Q: What does LAK with a full core hole on r²SCAN geometries give for an O atom (neighbours Ga at 1.93 Å (which has 4 O), Ga at 1.98 Å (5 O), Zn at 2.06 Å (4 O), In at 2.33 Å (6 O); 2.44 Å from the defect) at an O vacancy (charge 0; the missing O was bonded to 1 In, 1 Ga and 2 Zn; nearest metals Zn at 1.4 Å, Zn at 1.7 Å, In at 2.3 Å, Ga at 2.7 Å and Ga at 3.1 Å) in a-InGaZnO4 model prepared by cooling at 3 K/ps (remark: such values missed their lab check; a learned potential made the glass; includes a lasting rearrangement of the glass)?
A: The O K-edge XANES onset shift (same atom, with defect minus without) is -0.14 eV and the centre-of-gravity shift of the O K-edge absorption spectrum with respect to the same atom in the defect-free cell is -0.30 eV.

Q: What does LAK with a full core hole on r²SCAN geometries give for an O atom (neighbours Ga at 1.85 Å (which has 4 O), Zn at 2.03 Å (4 O), In at 2.12 Å (5 O); 3.22 Å from the defect) at an O vacancy (charge 0; the missing O was bonded to 3 In; nearest metals In at 1.3 Å, In at 2.2 Å, In at 3.0 Å, Zn at 3.3 Å and In at 3.3 Å) in amorphous In-Ga-Zn oxide (In:Ga:Zn = 5:1:6) (remark: such values missed their lab check; a learned potential made the glass; includes a lasting rearrangement of the glass)?
A: The O K-edge XANES onset shift (same atom, with defect minus without) is -0.46 eV and the centre-of-gravity shift of the O K-edge absorption spectrum with respect to the same atom in the defect-free cell is 0.22 eV.

Q: What does r²SCAN with a full core hole give for an O atom (neighbours Ga at 1.87 Å (which has 4 O), Zn at 1.96 Å (4 O), Zn at 1.99 Å (4 O), Zn at 2.12 Å (4 O); 3.94 Å from the defect) at an O vacancy (charge +2; the missing O was bonded to 2 In and 2 Zn; nearest metals In at 2.0 Å, Zn at 2.4 Å, In at 2.5 Å, Zn at 3.2 Å and Zn at 3.3 Å) in amorphous In-Ga-Zn oxide (In:Ga:Zn = 1:1:2) (remark: such values missed their lab check; a learned potential made the glass; includes a lasting rearrangement of the glass)?
A: The O K-edge XANES onset shift (same atom, with defect minus without) is 0.35 eV and the centre-of-gravity shift of the O K-edge absorption spectrum with respect to the same atom in the defect-free cell is -0.21 eV.

Task: estimate the LAK with a full core hole on r²SCAN geometries result for an O atom (neighbours Ga at 1.84 Å (which has 4 O), Ga at 1.96 Å (5 O), Ga at 2.04 Å (4 O); 2.48 Å from the defect) at an O vacancy (charge 0; the missing O was bonded to 3 Ga; nearest metals Ga at 1.4 Å, Ga at 1.6 Å, Ga at 2.1 Å, Ga at 3.0 Å and Ga at 3.4 Å) in Ga2O3 (amorphous) (remark: such values missed their lab check; a learned potential made the glass).
Answer: O K-edge XANES onset shift (same atom, with defect minus without) -0.51 eV and centre-of-gravity shift of the O K-edge absorption spectrum with respect to the same atom in the defect-free cell -0.28 eV